{"formula": "LiCr2O4", "sg": "Pmc21", "xc": "DFT (r2SCAN)", "magnetic moment [μB per atom]": 0.7}